The 121Sb Mössbauer spectrum of Rb2KSbSe4 (space group I-42m) was studied in r2SCAN+rVV10, where its isomer shift against InSb (Sb) equals 1.64 mm/s, its quadrupole coupling (Sb) equals 0.09 mm/s, its field gradient Vzz (Sb) equals -0.21 ×10²¹ V/m² and its field gradient's asymmetry (Sb) equals 0.00.

Within r²SCAN, cubic Sm₃Sb₅O₁₂ (space group I-43m) is found to have an electrons per atom (filled shells, O 2p) of 5.0 and a band centre from the valence band top (filled shells, O 2p) of -2.75 eV.

tetragonal ScNi₂RuC (space group P4/mmm) was studied in r²SCAN (remark: metallic, and in good metals electrons carry most of the heat), where its bulk over shear modulus equals 2.88, its longitudinal sound speed equals 6.44 km/s, its transverse sound speed equals 3.14 km/s, its mean sound speed equals 3.52 km/s, its Debye temperature equals 458 K and its minimum lattice thermal conductivity equals 1.3 W/(m K).

SeOCl2 (space group P21/c) was studied in r2SCAN+rVV10, where its energy above hull equals 0.0 meV/atom, its cohesive energy equals 2.65 eV/atom and its density equals 2.96 g/cm³.